Crystal  Space group  System  Functional  Remark  Result
W<sub>5</sub>Mo<sub>3</sub>(110) surface  #123  11.1 Å film  HSE12s  doubtful  density of states N(E) averaged over approximately E<sub>F</sub> ± 0.2 eV 0.593 states/eV per atom
VIr<sub>3</sub>(0001) surface  #194  8.6 Å film  PBEsol  -  surface energy per unit area 3.0 J m⁻²
Hf<sub>4</sub>ZnGa  #124  -  r2SCAN  -  density of states N(E) averaged over approximately E<sub>F</sub> ± 0.4 eV 0.986 states/eV per atom
Cs<sub>2</sub>MgI<sub>4</sub>  #139  -  vdW-DF2  -  G<sub>VRH</sub> 4.79 GPa; VRH Young's modulus 12.84 GPa; C11 21.87 GPa; C12 7.06 GPa; C13 9.39 GPa; C33 25.90 GPa
Mn2CuAs2O8  P-1  (001) surface, 6.2 Å film  PBEsol  -  theoretical E<sub>gap</sub> 0.2 eV
Ge<sub>2</sub>STe(110) surface  #11  9.9 Å film  HSE06  -  mean NN distance 2.505 Å; separation of the film's two opposite outermost atomic planes 10.05 Å; closest atom–atom distance 2.325 Å
Nb<sub>13</sub>Au<sub>3</sub>  #47  neutral Au<sub>Nb</sub> (site 3 of 6), 32-atom cell, Nb-rich  PBEsol  -  energy of formation 0.7 eV
L12 Fe<sub>3</sub>Ga  -  Mo<sub>Ga</sub>, 1 in 8  PBEsol  doubtful  substitution energy E<sub>sub</sub> 1.2 eV
Sc<sub>4</sub>Pt<sub>2</sub>CuZn  #12  -  HISS+SOC  -  density of states N(E) averaged over approximately E<sub>F</sub> ± 0.4 eV 0.414 states/eV per atom
Cs<sub>3</sub>ReO<sub>5</sub>  #63  -  HSE06  -  theoretical largest E<sub>g</sub> near the Fermi energy 4.193 eV; theoretical gap between the highest occupied and lowest unoccupied levels 4.193 eV
cubic Fr2KYBr6  No. 225  neutral K-on-Fr antisite, supercell size: 40 atoms, reference: pure elements  HSE06  doubtful: it includes the strain energy of another functional's geometry  energy of formation 0.4 eV
Mg<sub>2</sub>Cu<sub>3</sub>P  #194  -  PBEsol  without LO-TO splitting  top zone-centre optical mode 354 cm⁻¹
Hf<sub>2</sub>SnSb<sub>3</sub>  #115  neutral C<sub>i</sub>, 24-atom cell  r2SCAN  -  density of states N(E) averaged over approximately E<sub>F</sub> ± 0.4 eV 0.290 states/eV per atom
BaSrTe<sub>2</sub>  #166  -  B3LYP  -  theoretical E<sub>gap</sub> 2.9 eV
RuOs<sub>2</sub>P<sub>12</sub>  #2  -  MGGAC  -  electron effective mass m* 0.54 m_0
Zr<sub>3</sub>Fe<sub>4</sub>In  #12  -  HSEsol  -  density of states N(E) averaged over approximately E<sub>F</sub> ± 0.4 eV 0.357 states/eV per atom
Zr<sub>2</sub>Si  #140  Sn<sub>Si</sub>, 1 in 8  vdW-DF3-opt2  doubtful: it includes the strain energy of another functional's geometry  substitution energy E<sub>sub</sub> 1.3 eV
Ni4S  -  (001) film, about 10 Å thick, with Pd for the outermost Ni  rMS-RPBEl  -  workfunction 4.3 eV
Sc<sub>4</sub>RhInGa<sub>2</sub>(11-20) surface  #166  7.1 Å film  MACE-MPA-0 (machine-learned potential)  -  surface energy per unit area 1.0 J m⁻²
LaYNi<sub>2</sub>O<sub>5</sub>  #6  -  PET-MAD-S 1.6 (machine-learned potential)  -  shear sound speed (polycrystalline) 2.953 km s⁻¹; θ<sub>D</sub>^el 426.8 K
Zr2NbPd  P4/mmm  (110) surface, 7.1 Å film  HISS  -  theoretical E<sub>gap</sub> 0.0 eV
Au<sub>6</sub>Ag<sub>2</sub>Ge(010) surface  #65  7.0 Å film  EV93  -  workfunction 4.2 eV
Zr3Rh2AuAl3  P-62m  -  PET-MAD-S 1.6 (machine-learned potential)  -  bulk modulus B 144 GPa
BaSi(010) surface  #62  6.1 Å film  PBEsol  -  workfunction 2.6 eV
BaPtAuBiSb  #11  -  WC  -  density of states N(E) averaged over approximately E<sub>F</sub> ± 0.4 eV 0.351 states/eV per atom
Ba<sub>4</sub>In<sub>4</sub>AsP<sub>3</sub>  #6  -  r2SCAN  -  E<sub>f</sub> -1.0 eV/atom
Pt<sub>2</sub>SnBi(11-20) surface  #187  4.2 Å film  HSE12s  doubtful  workfunction 4.2 eV
Bi<sub>3</sub>PS<sub>3</sub>  #11  neutral V<sub>P</sub>, 28-atom cell, from the pure elements  PET-OMat-S (machine-learned potential)  -  energy of formation 1.0 eV
Sc<sub>8</sub>AgAu<sub>3</sub>Hg<sub>2</sub>Al<sub>2</sub>  #8  -  r2SCAN  -  density of states N(E) averaged over approximately E<sub>F</sub> ± 0.4 eV 0.706 states/eV per atom; mixing energy relative to Sc<sub>4</sub>Ag<sub>2</sub>HgAl and Sc<sub>4</sub>Au<sub>2</sub>HgAl in the R-3m structure -1.751 meV atom⁻¹
Cu<sub>3</sub>Al  #71  -  HSEsol  -  theoretical E<sub>gap</sub> 0.0 eV
RuPtNi2Si8  P-1  Li substituting for Ni, 1 in 6  HSE06  -  density of states N(E) averaged over approximately E<sub>F</sub> ± 0.4 eV 0.202 states/eV per atom
AgCuAl<sub>4</sub>(11-20) surface  #156  8.5 Å film  r2SCAN+rVV10  -  workfunction 4.1 eV